Within PBEsol on HSE06 geometries, a pair made of the H interstitial and a Mn-for-Ga substitution (H_{i}–Mn_{Ga}) in GaN (charge 0, spin 5/2, about C3v symmetry, nucleus: Ga with 4 N at 1.93 to 2.00 Å, 2.73 Å from the atom with the most spin, mean of 3 alike) (remark: the isotropic part lacks core polarization) is found to have an isotropic hf interaction constant a of ⁶⁹Ga of 4.83 MHz and an axial hyperfine coupling constant b of ⁶⁹Ga (with A∥ = a + 2b) of 0.68 MHz.